Calculated properties

r2SCAN gives Al substituting for Sn (6-fold site) in SrRuSn3 in I4mm (1 in 15) an energy of substitution of 0.04 eV.
HSE06 gives Zr substituting for Hf in Hf6NO in P-31c (8.33% Zr) a DOS within ~0.4 eV of EF of 0.368 states/eV per atom.
r2SCAN gives substitutional S on the P site (4-fold site) in orthorhombic WP2 (tungsten diphosphide) in #36 (site fraction 1/24) an energy of substitution of 0.32 eV.
HSE06+D3(BJ) predicts that substitutional Cl on the S site in trigonal Sn3Ge2S2Se8 in #164 (site fraction 1/6) has a DOS within ~0.4 eV of EF of 0.112 states/eV per atom.
LDA predicts that a neutral H vacancy (site 1 of 2) in HfSeH2 in R3m (32-atom cell, from the pure elements) (remark: doubtful: it includes the strain energy of another functional's geometry) has an E_f of 1.04 eV.
r²SCAN+D3(BJ)+SOC predicts that substitutional K on the Rb site in rhombohedral RbHS (rubidium hydrosulfide) in #160 (site fraction 1/12) (remark: doubtful: it includes the strain energy of another functional's geometry) has an energy of substitution of 0.02 eV.
LDA predicts that an isolated sheet of CdI2-type hafnium disulfide (2-layer slab) has a theoretical lowest direct band-gap energy E_dir of 1.865 eV.
r2SCAN gives an isolated sheet of monoclinic HfTaS3Se in #6 (1 layer thick) (remark: doubtful) a WF of 5.19 eV.
HSE06 predicts that a neutral Zr-site vacancy (next to 4 C and 2 N) in tetragonal HfZr3CN3 in #99 (32 atoms/cell) has a DOS within ~0.4 eV of EF of 0.170 states/eV per atom.
OFR2 predicts that Br substituting for B (site 1 of 2) in beta-MoB2 in R-3m (1 in 16) (remark: doubtful: it includes the strain energy of another functional's geometry) has an energy of substitution of 5.63 eV.
r2SCAN gives a (100) slab of CaAu2In2 (approximately 9 Å thick, indexed in the ordered unit cell, with Sn on the outermost In sites) a theoretical E_gap of 0.00 eV.
PBEsol gives the (010) surface of Cu2ZnSiS3Se in Cm (11.1 Å film) a specific surface energy of 0.61 J m⁻².